Simulation summary

Formula; Symmetry; Functional; Result
CeCoOs; Imma, No. 74; r2SCAN; "magnetisation μ0M 0.18 T; degree of spin polarisation at the Fermi energy -34 %"
Mg₃Pt₄In₄; Immm, No. 71; r2SCAN; ρλ product along the least favorable axis 19.8 ×10⁻¹⁶ Ω m²
Cs₄Ru₂OCl₁₀; Pbca, No. 61; r2SCAN+rVV10 shifted to the HSE06 gap; "refractive index na at 589 nm 3.07; RI at 589 nm (along b) 3.47; nc(589 nm) 1.89"
Mg3Te2Se; Cc; r2SCAN+rVV10; bulk modulus B 42 GPa
Li3Y2PaTe6; C2/m; r2SCAN+rVV10; largest on-site spin moment (sphere-integrated) 1.31 μB
Li₄Cd; C2/m, No. 12; r2SCAN; "small-sphere absorption in water over the 400–700 nm range 48 μm²/μm³; small-sphere absorption in water over the 700–1350 nm range 1.9 μm²/μm³"
Sc₂AgGa₂; C2/m, No. 12; r2SCAN; "⟨V_Bader⟩(Sc) 12.6 Å³; ⟨V_Bader⟩(Ag) 23.1 Å³; ⟨V_Bader⟩(Ga) 23.8 Å³"
NaYbCu₂F₈; I422, No. 97; r2SCAN+U; "modulus of the Yb atomic spin moment with SO coupling 0.89 μB; modulus of the Cu atomic spin moment with SO coupling 0.79 μB; total spin moment M_spin with spin–orbit coupling (SOC) 1.07 μB per formula unit"